rev-vdW-DF2 run on Al(CH3CH(CH2)CH3)(dmap) adsorbed on Al-terminated θ-CuAl2(001), dmap: 1-dimethylamino-2-propoxide finished: Al–N bond length in the adsorbate = 2.13 Å, max. C-N bond length (adsorbate) = 1.49 Å